We ran DFT (r2SCAN) on AlPt2Mg (100) (space group No. 139) (6.1 Å film) and found that its mean distance to the nearest neighbour is 2.593 Å, its distance between the film's outermost nuclei is 4.582 Å and its shortest distance between two atoms is 2.520 Å.

When AlTi3O (110) (space group No. 63) (5.8 Å film) is calculated with DFT (r2SCAN), the mean distance to the nearest neighbour is 2.144 Å, the distance between the film's outermost nuclei is 4.719 Å and the shortest distance between two atoms is 1.932 Å.

We ran DFT-PBEsol on NiTbMg (001) (space group No. 63) (5.9 Å film) and found that its mean distance to the nearest neighbour is 2.600 Å, its distance between the film's outermost nuclei is 4.240 Å and its shortest distance between two atoms is 2.453 Å.

When the (110) surface of Mg2STe (space group I-42d) (6.4 Å film) is calculated with hybrid DFT (HSE06), the mean distance to the nearest neighbour is 2.470 Å, the distance between the film's outermost nuclei is 4.988 Å and the shortest distance between two atoms is 2.357 Å.

We ran DFT-PBEsol on a (110)-oriented film of Pd5Sc4Ca (about 9 Å thick (on the ordered crystal's own axes), with Ba for the outermost Ca) and found that its mean distance to the nearest neighbour is 2.716 Å, its height between the outermost atoms is 8.549 Å and its distance from a replaced site to the nearest atom of the rest of the film is 3.315 Å.

We ran DFT (r2SCAN) on IrCa4 (001) (space group No. 141) (6.1 Å film) and found that its mean distance to the nearest neighbour is 2.743 Å, its distance between the film's outermost nuclei is 4.859 Å and its shortest distance between two atoms is 2.650 Å.

When a nanosheet of HfSTe (space group No. 156) (3 layers) is calculated with r2SCAN+D3(BJ), the mean distance to the nearest neighbour is 2.656 Å, the height between the outermost atoms is 15.73 Å and the mean spacing of the layers is 6.189 Å.

We ran DFT-PBEsol on the (100) surface of Hf3Se (space group I-4) (10.8 Å film) and found that its mean distance to the nearest neighbour is 2.703 Å, its distance between the film's outermost nuclei is 10.22 Å and its shortest distance between two atoms is 2.604 Å.